PtPd2NiSi4 [Pm] was studied in PBE (remark: doubtful: it includes the strain energy of another functional's geometry), where its ΔEf equals -0.53 eV per atom.
Ga2ZnLa2Li [P-6m2] was studied in MACE-MPA-0 (machine-learned potential) (remark: doubtful: it relaxed to a cell whose proportions differ from the given one's by over 8%), where its ΔEf equals -0.46 eV per atom.
Within r2SCAN, Sn2GeSi7 [Imm2] is found to have a ΔEf of 0.11 eV per atom.
BiSc3O6 [R-3] (ordered R3 structure with 12% unlike-atom pairs) was studied in LAK (remark: doubtful: it includes the strain energy of another functional's geometry), where its ΔEf equals -3.17 eV per atom.
Within LDA, PbBeAs2 [R3m] is found to have a ΔEf of 0.11 eV per atom.
Within PET-OMAD-S (machine-learned potential), Al8YCs [C2/m] is found to have a ΔEf of -0.03 eV per atom.
WTiTe8 [P422] was studied in r2SCAN (remark: doubtful: it includes the strain energy of another functional's geometry), where its ΔEf equals -0.19 eV per atom.
Cs2ZnS2O6 [R-3m] was studied in PBEsol, where its ΔEf equals -1.61 eV per atom.
Within PBE, NiCu [P-6m2] (remark: doubtful: it includes the strain energy of another functional's geometry) is found to have a ΔEf of 0.05 eV per atom.
Within PBEsol, Rh5Mo [Cm] is found to have a ΔEf of -0.11 eV per atom.
InAuO2 [P3m1] was studied in PBE, where its ΔEf equals -0.42 eV per atom.
Within PBEsol, Al2NP [P3m1] is found to have a ΔEf of -0.71 eV per atom.
Within PBE+D3(BJ), antiperovskite PbSr3O is found to have a ΔEf of -1.53 eV per atom.
TiNdO2S [P4/mmm] was studied in MACE-MPA-0 (machine-learned potential), where its ΔEf equals -2.55 eV per atom.
InGaMgO4 [Imma] was studied in MACE-MPA-0+D3(BJ) (machine-learned potential), where its ΔEf equals -2.21 eV per atom.
Within LDA, Al4Sb3P [P-43m] (remark: doubtful: it includes the strain energy of another functional's geometry) is found to have a ΔEf of -0.22 eV per atom.